| Crystal | Symmetry | Method | Optical absorption edge at 1 μm⁻¹ (direct transitions only) [eV] | Calculated offset of the absorption onset above the band gap [eV] | Optical absorption edge at 10 μm⁻¹ (direct transitions only) [eV] | Direct absorption coefficient at 589 nm [per μm] | Photovoltaic efficiency limit of a 0.5 μm film from direct optical transitions [%] |
|---|---|---|---|---|---|---|---|
| Sb3O4F | Cc | r2SCAN shifted to the HSE06 gap | 3.81 | 0.16 | 4.37 | 0.00 | 0.2 |
| BaMnO3 | P-6m2 | r2SCAN+U shifted to the HSE06 gap | 3.67 | 0.17 | 3.75 | 0.00 | 0.7 |
| La2S3 | R-3c | r2SCAN+rVV10 shifted to the HSE06 gap | 3.70 | 0.06 | 3.79 | 0.00 | 0.5 |
| Na5TlBr6 | C2/m | r2SCAN+rVV10 shifted to the HSE06 gap | 4.72 | 0.05 | 5.10 | 0.00 | 0.0 |
| Ba3Y2MoO9 | C2/c | r2SCAN shifted to the HSE06 gap | 3.55 | 0.17 | 3.91 | 0.00 | 1.0 |
| Zn3(BO3)(PO4) | Cm | r2SCAN shifted to the HSE06 gap | 6.22 | 0.91 | 7.29 | 0.00 | 0.0 |
| CaScIO6 | P-31c | r2SCAN shifted to the HSE06 gap | 5.16 | 0.41 | 5.63 | 0.00 | 0.0 |
| BaSrTi2O6 | I4mm | r2SCAN shifted to the HSE06 gap | 3.79 | 0.45 | 4.16 | 0.00 | 0.3 |
| Cs2(AsF6)F2 | C2/m | r2SCAN shifted to the HSE06 gap | 4.50 | 0.11 | 5.08 | 0.00 | 0.0 |
| C16H13NO3S2 | P21 | r2SCAN+rVV10 shifted to the HSE06 gap | 3.37 | 0.01 | 3.37 | 0.00 | 1.9 |
| C3H6N4O | P21/c | r2SCAN+rVV10 shifted to the HSE06 gap | 6.32 | 0.10 | 6.97 | 0.00 | 0.0 |
| Na3PbIn3Br8 | R-3m | r2SCAN+rVV10 shifted to the HSE06 gap | 3.69 | 0.79 | 3.83 | 0.00 | 0.5 |
| Mn3SiS2F6 | C2 | r2SCAN+U shifted to the HSE06 gap | 4.35 | 0.33 | 4.75 | 0.00 | 0.0 |
| NaSrMg2F7 | Imma | r2SCAN shifted to the HSE06 gap | 9.03 | 0.24 | 9.82 | 0.00 | 0.0 |
| La5As2O10Cl | C2/m | r2SCAN shifted to the HSE06 gap | 4.64 | 0.10 | 5.10 | 0.00 | 0.0 |
| C3H16N2O8P2 | C2/c | r2SCAN+rVV10 shifted to the HSE06 gap | 8.42 | 0.73 | 9.14 | 0.00 | 0.0 |
| TlPaWO6 | Imma | r2SCAN shifted to the HSE06 gap | 4.10 | 0.67 | 4.23 | 0.00 | 0.3 |
| NaCmTiO4 | P4/nmm | r2SCAN shifted to the HSE06 gap | 3.93 | 0.38 | 5.19 | 0.00 | 0.4 |
| PtHBr | Ama2 | r2SCAN+rVV10 shifted to the HSE06 gap | 2.78 | 0.20 | 2.89 | 0.00 | 6.7 |
| NaGdW2O8 | I-4 | r2SCAN shifted to the HSE06 gap | 5.58 | 0.16 | 5.86 | 0.00 | 0.0 |
| moissanite-6H (SiC) | - | r2SCAN shifted to the HSE06 gap | 4.63 | 1.72 | 5.46 | 0.00 | 0.0 |
| Rb2SnCl2F2 | I4/mmm | r2SCAN+rVV10 shifted to the HSE06 gap | 3.16 | 0.00 | 3.40 | 0.00 | 3.0 |
| KYCdBr6 | P-31c | r2SCAN+rVV10 shifted to the HSE06 gap | 4.75 | 0.04 | 5.08 | 0.00 | 0.0 |
| Ge3F8 | P21/c | r2SCAN+rVV10 shifted to the HSE06 gap | 5.97 | 0.10 | 6.38 | 0.00 | 0.0 |